Calculated properties

We ran PBEsol on HSE06 geometries on W_Hf-La_Zr in HZO (HfZrO4) (space group Pc) (polar orthorhombic phase, Hf and Zr in alternate (001) planes, charge 0, spin 1/2, about C1 symmetry, nucleus: Zr with 7 O at 2.03 to 2.26 Å, 3.46 Å from the atom with the most spin) (remark: not checked against measurements) and found that its ⁹¹Zr quadrupole coupling constant CQ is 23.9 MHz.

When an O atom (bonded to 2 In and 1 Ga; to 2 In, 1 Ga and 1 Zn without the defect; 3.19 Å from the defect) at interstitial H (charge +1; as a hydroxyl; nearest metals In at 2.7 Å, In at 2.7 Å, In at 2.9 Å, Zn at 3.1 Å and In at 3.1 Å) in amorphous In-Ga-Zn oxide (In:Ga:Zn = 10:1:1) is calculated with r2SCAN (remark: not checked against measurements; a learned potential made the glass; without the cell's charged background, about 0.2 eV higher per unit of positive charge; with the core hole its sign may differ), the initial-state oxygen 1s core-electron binding energy minus its mean value in the film without defects is -0.23 eV and the initial-state O 1s core-level binding energy shift relative to the same atom in the defect-free structure is 0.04 eV.

We ran rev-vdW-DF2//r2SCAN+rVV10 on the reaction O-TaCl4* + H2O → O-TaCl3(OH)* + HCl (co-reactant's ligand exchange; following O-H* + TaCl5 → O-TaCl4* + HCl; the grafted Ta is bonded to one O and two OH of the surface) on hydroxylated α-Al2O3(0001), with 15.3 bridging OH per nm² (1.37 nm² cell) (remark: not checked against measurements) and found that its energy of adsorption of the unreacted species (exothermic taken as negative) is -0.72 eV, its ΔE_rxn (separated reactants → separated products) is 0.14 eV and its ΔE_rxn (separated reactants → separated products, best site found) is 0.05 eV.

We ran rev-vdW-DF2//r2SCAN+rVV10 on the etch step (*Si)2(*SiCl)Si• + Cl2(g) → (*Si)2(*SiCl)SiCl + Cl(g) (the dangling bond taking Cl from Cl2) on Si(100)-(2×1), with one Cl on each dimer atom (1.18 nm² cell) (remark: not checked against measurements; a state is metallic, and so sensitive to the k-mesh; the by-product is still bonded) and found that its E_des of the gaseous product is 1.38 eV.

When the point defect As_i in rhombohedral lanthanum aluminate is calculated with r2SCAN with HSE06 band edges (remark: a lower state may be missing), the zero-phonon line for electron capture in charge state +3 is 2.77 eV, the relaxation energy for electron capture in charge state +3 is 1.62 eV, the mean phonon energy of the q → q − 1 electron-capture transition with q = +3 is 56 meV, the Huang–Rhys factor S (lower bound, electron capture, q = +3) is 29.0, the classical barrier height Eb for radiationless electron capture at defect charge +3 is 0.20 eV and the emission bandwidth at room temperature for electron capture by a center of charge +3 is 0.80 eV.

When Al(dmap) adsorbed on Al-terminated NiAl(100) (dmap: 1-dimethylamino-2-propoxide) is calculated with rev-vdW-DF2 (remark: this method missed its lab check), the E_f [Al(s)/CH4(g)/H2O(g)/NH3(g)/H2(g) references] is 1.63 eV.

We ran ωB97X-D3(BJ) on the transition state of the gas-phase ligand exchange TiH(N(CH3)2)2Cl + SiH4 → TiH2(N(CH3)2)2 + SiH3Cl (step 1 of 2 along the singlet reaction coordinate) and found that its d(Si–Cl) for the bond formed by the reaction is 2.23 Å and its Mayer bond order for the silicon–chlorine bond established in the course of the reaction is 0.75.

We ran optB86b-vdW on r2SCAN geometries on vacancy-mediated migration of palladium in vanadium nitride (VN) (space group P-6m2) (at a N lattice site with a paired N vacancy, rich limits bounded by the pure elements or by spontaneously forming vacancies, no competing compounds included) (remark: the same calculation in r2SCAN missed its lab check; an upper bound; diffusion in real samples may be far faster) and found that its Q with thermal equilibrium vacancies (V-rich limit) is 3.41 eV and its Q with thermal equilibrium vacancies (N-rich limit) is 6.14 eV.

We ran RPBE on boron arsenide (BAs) (space group F-43m) ([111] compression with full transverse and shear relaxation) and found that its compressive load per unit instantaneous area at 12% axial shortening is 45.2 GPa, its compressive load per unit instantaneous area at 14% axial shortening is 53.3 GPa, its compressive load per unit instantaneous area at 16% axial shortening is 61.3 GPa, its compressive load per unit instantaneous area at 18% axial shortening is 68.7 GPa, its compressive load per unit instantaneous area at 20% axial shortening is 75.3 GPa and its compressive load per unit instantaneous area at 22% axial shortening is 79.0 GPa.

When a Zr atom (bonded to 1 H at 2.04 Å and 6 O at 2.05 to 2.28 Å; bonded to the added H; 1.4 Å into the orthorhombic Hf0.5Zr0.5O2 from the interface) at an O vacancy with added 2 H (charge 0; 0.3 Å into the amorphous SiO2 from the interface) in a stack of orthorhombic Hf0.5Zr0.5O2(100) on amorphous SiO2 is calculated with HSE06 ΔSCF (remark: atoms' shifts narrowly missed their lab check; one small model of the interface; the alloy is an ordered stand-in; atoms move off their sites), the Zr 3d BE shift with respect to the mean line of pristine o-Hf0.5Zr0.5O2 is 0.16 eV.

We ran TASK on r2SCAN geometries on SiGe:O (F-43m, [O] = 1.5×10²¹ cm⁻³, 6.25% of the Si sublattice) (ordered alloy, periodic array of neutral dopants, at the undoped r2SCAN lattice, site symmetry mm2, no spin-orbit coupling) (remark: not checked against measurements; the host is distorted throughout the cell; another form is close in energy, and other methods may prefer it) and found that its change in energy with doping of the lowest level arising from valence band edge splitting is -0.392 eV, its Bloch spectral weight of the lowest level of the split VBM is 15 %, its valence band edge shift due to doping (second split component from the bottom) is -0.328 eV, its spectral weight (SW) of the second lowest of the levels split from the top of the valence band is 27 %, its doping-induced energy shift of the 3rd-lowest sublevel of the split valence band edge is 0.034 eV and its weight of the third-lowest level split from the VBM is 28 %.

We ran r2SCAN+rVV10//rev-vdW-DF2 on Ni(CO)4* → Ni(CO)3* + CO* on Si-terminated NiSi2(111) with 2.6 N(CH3)2 nm⁻² preadsorbed (periodic surface cell of 1.15 square nanometres) (remark: the same calculation in rev-vdW-DF2 missed its lab check on clean surfaces' barriers; an adsorbed state may be short-lived) and found that its energy barrier for the surface reaction from the adsorbed initial state is 0.90 eV.

We ran harmonic transition-state theory on r2SCAN+rVV10//rev-vdW-DF2 on the cleavage of CH3OH* into CH3O* and H* on the (111) face of rhodium predosed with 2.5 Me-amd per square nanometre (1.57 nm² cell, Me-amd: N,N'-dimethylacetamidinate) (remark: the same calculation in rev-vdW-DF2 missed its lab check on clean surfaces' barriers; any barrier to entering the layer is left out; the slab's lower magnetic state isn't used) and found that its log10 of the reactive sticking probability at 300 °C, assuming no blocking by the layer is -1.6.

When H_i-V_O in bixbyite scandium oxide (charge +1, C1 symmetry, atom: the defect's H, with 4 Sc and 4 O as neighbours) is calculated with r2SCAN (remark: the H fills the vacancy), the largest eigenvalue of the on-site force-constant matrix (all other atoms held fixed) is 4.81 eV/Å², the intermediate principal value of the onsite force-constant tensor Φii (all other atoms clamped) is 3.30 eV/Å², the lowest eigenvalue of the single-atom Hessian (all other atoms frozen) is 2.70 eV/Å² and the harmonic zero-point energy difference (H minus D) is 53 meV.

When gaseous RuHCl (name: chlorohydridoruthenium) is calculated with G0W0@ωB97X-D3(BJ)//ωB97X-D3(BJ) (remark: not checked against measurements; a ground state's spin is unsure), the electron binding energy of occupied level 1, numbered downward from the highest with degenerate levels taken together is 9.7 eV, the electron binding energy of occupied level 2, numbered downward from the highest with degenerate levels taken together is 9.9 eV, the electron binding energy of occupied level 3, numbered downward from the highest with degenerate levels taken together is 10.8 eV, the electron binding energy of occupied level 4, numbered downward from the highest with degenerate levels taken together is 10.9 eV, the electron binding energy of occupied level 5, numbered downward from the highest with degenerate levels taken together is 11.5 eV and the electron binding energy of occupied level 6, numbered downward from the highest with degenerate levels taken together is 11.7 eV.

We ran RPBE on an isolated P adatom on Os(0001) (remark: the same calculation in r2SCAN+rVV10 missed its lab check on barriers) and found that its lowest hopping diffusion barrier is 0.500 eV.

We ran optB88-vdW//rev-vdW-DF2 on the reaction RuCl2(CO)3* → RuCl2(CO)2* + CO* on Ru(0001) precovered with 23.6 B per nm² (1.02 nm² cell) (remark: the same calculation in rev-vdW-DF2 missed its lab check on clean surfaces' barriers; the surface itself rearranges; the layer has a lower arrangement that the search missed; the barrier may be too high, as the path starts above the reactants' lowest state; the saddle has no imaginary mode on a rigid slab; the search may have missed a lower arrangement of the layer; a lower path, on which other bonds change too, may exist) and found that its energy barrier for the surface reaction from the adsorbed initial state is 0.49 eV.

When the gas-phase proton-transfer reaction MoCl3I2 + HI → MoCl2I3 + HCl is calculated with r2SCAN-D4//ωB97X-D3(BJ) (remark: the same calculation in ωB97M-V missed its lab check on activation energies), the H(TS) − H(separated reactants) at 298 K on the doublet (S = 1/2) surface is 10.2 kJ mol⁻¹.

We ran PBE0-D3(BJ)/SMD//B3LYP-D4 on the aqueous cleavage of the Ge-Si bond of GeH2-Si on an edge of a ten-atom cage cut from silicon and capped with H, as on a (100) face, with Si elsewhere (a cluster model of SiGe) by OH⁻ (3 further explicit waters, etchant at 1 mol/L, direct path with no adduct) (remark: this method missed its lab check) and found that its ΔG of the reactant complex vs. separated reactants (25 °C) is 30.5 kJ mol⁻¹, its Gibbs energy with respect to the infinitely separated reactants of the intermediate with the bond cleaved and a new group attached to the centre at 25 °C is 86.3 kJ mol⁻¹, its G(TS2) − G(separated reactants) for H transfer at 25 °C is 114.0 kJ mol⁻¹ and its Gibbs free energy of the product complex relative to the separated reactants at 25 °C is 60.6 kJ mol⁻¹.

When the point defect Tc_Al in aluminum nitride (AlN) (net magnetization 2 μB (q = +2), 1 μB (q = +1)) is calculated with HSE06, the (1+/2+) double donor level above the valence band is 1.86 eV and the (1+/2+) double donor level below the conduction band is 3.74 eV.

When an Ni adatom at a close-packed step edge on Ni(100) is calculated with transition-state theory on r2SCAN+rVV10 with RPBE's prefactor (remark: this method missed its lab check on barriers), the interlayer mass-transport rate per path, hopping mechanism, downward, at 25 °C is 1.4e-08 s⁻¹, the interlayer mass-transport rate per path, hopping mechanism, downward, at 100 °C is 0.00018 s⁻¹, the interlayer mass-transport rate per path, hopping mechanism, downward, at 250 °C is 8.5 s⁻¹ and the interlayer mass-transport rate per path, hopping mechanism, downward, at 400 °C is 3400 s⁻¹.

When the reaction Cu(PEt3)* + PEt3(g) → Cu(PEt3)2* at a top Cu atom (originally bonded to 4 Cl) on CuCl2(001) (1.67 nm² cell) is calculated with rev-vdW-DF2//r2SCAN+rVV10 (remark: not checked against measurements; a lower magnetic state may exist; a state may be metastable; a structure isn't fully relaxed; another spin state is close in energy; includes a change of distant moments; its electronic state is in doubt), the reaction energy of the ligand's uptake is -1.46 eV.

When interstitial H at the coincidence interface of C54 TiSi2(001) with N-terminated wurtzite AlN(000-1) (1 solute atom/0.79 nm², supercell matching 4:9 surface cells, rotation θ = 0.1°, ε(AlN) = 2.5%, 1.9%, with a < b < c) is calculated with r2SCAN (remark: this method missed its lab check; an idealized interface, with no sites tried inside the AlN; on the faces it's nearly two separate defects; the conductor would break within itself first; the fracture surfaces are metastable), the Rice-Wang embrittlement energy per solute atom, signed negative for embrittlers and positive for cohesion enhancers, solute ending up on the TiSi2 fracture surface is -0.86 eV and the solute effect on work of separation, ΔW_sep per unit area, solute on the TiSi2 cleavage surface is -0.18 J/m².

When one Cs atom on free-standing monolayer 1T-HfSe2 with two Se vacancies, one in each face and as close as they can be is calculated with RPBE on r2SCAN+rVV10 geometries (remark: the same calculation in r2SCAN+rVV10 missed its lab check; the empty opening is metastable), the binding energy at the most stable site, relative to the free atom (positive = bound) is 2.13 eV, the transition-state energy relative to the isolated atom, for passage through the sheet is 1.10 eV, the energy at the most stable site relative to an adatom on the pristine sheet is 0.19 eV and the ΔETS for passing through the sheet (ref. adatom on pristine sheet) is 3.42 eV.

We ran r2SCAN on heavily doped InAs (F-43m) with 1.56% substitution of In by Tl ([Tl] = 2.8×10²⁰ cm⁻³) (periodically arranged neutral impurities, cell dimensions from r2SCAN+rVV10 for the undoped crystal, no spin-orbit interaction) (remark: the same calculation in HSE06 missed its lab check) and found that its computed Eg(doped) − Eg(undoped), taken between host-like band edges is -0.026 eV.

We ran HSE06 on Sc_Mg-Li_Mg in magnesium oxide (MgO) (charge +1, spin 1/2, about Cs symmetry, nucleus: Li with 6 O at 1.95 to 2.32 Å, part of the defect, 2.32 Å from the atom with the most spin) (remark: HSE06, which gave the structure, may spread the hole too far) and found that its ⁷Li principal hyperfine coupling constant of smallest magnitude is -1.99 MHz, its ⁷Li A-tensor eigenvalue with the second-largest absolute value is -7.37 MHz and its ⁷Li A-tensor eigenvalue with the largest absolute value is -7.39 MHz.

When the etch step (*Ge)(*GeH)2Ge(OCH3) + HCl(g) → (*Ge)(*GeH)GeCl(OCH3) + *GeH2 (HCl breaking the Ge-Ge chain bond) on (110)-oriented germanium in which every top surface atom carries one H atom (lateral cell size: 1.36 nm²) is calculated with r2SCAN+rVV10, the ZPE(TS) − ZPE(adsorbed reactant) is -0.08 eV, the zero-point energy difference, transition state minus isolated reactants is -0.03 eV, the zero-point energy correction to the adsorption energy prior to reaction is 0.05 eV and the zero-point term in the energy of reaction, referenced to the separated reactants is 0.05 eV.

When the point defect Sr_In in indium phosphide (InP) ([defect] = 1×10²⁰ cm⁻³, q = -1, ignoring scattering from mobile carriers) is calculated with HSE06 (partly with r2SCAN force constants) + T-matrix and Boltzmann transport (remark: the same calculation in r2SCAN missed its lab check on dopants that give free carriers; the defect's scattering is probably a little low), the defect contribution to the mean phonon scattering rate at 0.5 THz is 0.23 ns⁻¹, the defect contribution to the mean phonon scattering rate at 1 THz is 9.5 ns⁻¹, the defect contribution to the mean phonon scattering rate at 1.5 THz is 110 ns⁻¹, the defect contribution to the mean phonon scattering rate at 2 THz is 67 ns⁻¹ and the defect contribution to the mean phonon scattering rate at 3 THz is 38 ns⁻¹.

We ran binary-encounter-Bethe (BEB) theory on G0W0 levels//ωB97X-D3(BJ) on gaseous ZnEt (name: ethylzinc) (remark: not checked against measurements) and found that its σ_ion (total, electron impact, 8 eV) is 0.162 Å², its σ_ion (total, electron impact, 10 eV) is 0.546 Å², its σ_ion (total, electron impact, 12 eV) is 1.09 Å², its σ_ion (total, electron impact, 15 eV) is 2.18 Å², its σ_ion (total, electron impact, 20 eV) is 4.23 Å² and its σ_ion (total, electron impact, 30 eV) is 7.10 Å².

When the dissociation of adsorbed SiHCl3 into adsorbed SiCl3 and adsorbed H on the Si-terminated (021) surface of ZrSi2 (c < a < b setting) is calculated with RPBE//rev-vdW-DF2, the apparent activation barrier, referenced to the gas-phase reactant is 0.68 eV.

When a surface Ga atom (bonded to 4 O; 0.7 Å below the adsorbate-free surface's top heavy atom) beside reacted H2 (split into H (on Ga) and H (on O)) on adsorbate-free β-Ga2O3(010) (0.73 nm⁻² coverage) is calculated with HSE06 ΔSCF on r2SCAN+rVV10 geometries (remark: its lab check passed, but had no case like this; the surface is metastable, as it has a lower form; its calibration, in a metal, may not carry over; other products may be lower), the binding energy Eb of the gallium 2p3/2 level with respect to the vacuum level of the surface without adsorbates (calibrated to one measured line) is 1124.17 eV.

When SiBr2N(CH3)2* → SiBrN(CH3)2* + Br* on the Si/Ti-terminated C54-TiSi2(131) surface (lattice parameters a < b < c) is calculated with rev-vdW-DF2 (remark: the path may not begin at the reactant's pose), the transition-state Si–Br bond length for the bond being broken is 2.79 Å, the modulus of the imaginary harmonic frequency of the transition structure on a rigid slab is 41 cm^-1, the q_ads(TS), net Bader charge is -0.75 e and the ZPE correction to Ea,fwd is 0.02 eV.